[transition-state theory on ωB97M-V//r2SCAN+rVV10] methyl-terminated amorphous SiO₂ with residual OH (2.8 Si-CH₃ and 1.4 OH per nm²), a model of SiOCH, isopropanol adsorbed, lateral cell area: 1.45 nm² (remark: not checked against measurements; one patch of a glass that a learned potential made; the slab may have a lower form): Arrhenius activation energy for molecular desorption (250 °C) = 0.74 eV, lg(k_des/s⁻¹), molecular desorption, T = 150 °C = 8.1, lg(k_des/s⁻¹), molecular desorption, T = 250 °C = 9.9, lg(k_des/s⁻¹), molecular desorption, T = 350 °C = 11.0, lg(k_des/s⁻¹), molecular desorption, T = 450 °C = 11.8
[transition-state theory on HSE06-D3(BJ)//r2SCAN+rVV10] a-Si₃N₄ with 4.3 NH₂/nm² and 4.3 NH/nm², (cyclopentadienyl)tris(dimethylamido)hafnium adsorbed on a full inhibitor layer of benzotriazole (bound by benzotriazole + NH2* → C6H4N3* + NH3; 3.4 per nm²), less one molecule per cell,, lateral cell area: 1.16 nm² (remark: not checked against measurements; one patch of a glass that a learned potential made; the slab has a lower form; with estimated vibrations): Arrhenius activation energy for molecular desorption (250 °C) = 0.90 eV, lg(k_des/s⁻¹), molecular desorption, T = 150 °C = 8.4, lg(k_des/s⁻¹), molecular desorption, T = 250 °C = 10.4, lg(k_des/s⁻¹), molecular desorption, T = 350 °C = 11.8